YLuO2H2 in P-4m2 | MACE-MPA-0 (machine-learned potential) | elastic constant C44: 67.86 GPa | Poisson's ratio (Hill average): 0.266 | longitudinal speed of sound in a polycrystal: 5.839 km/s | transverse speed of sound in a polycrystal: 3.297 km/s | elastic Debye temperature: 481.0 K
Ba₂CrSbSO₅ in No. 107 | WC | largest spin moment on one atom: 2.733 μB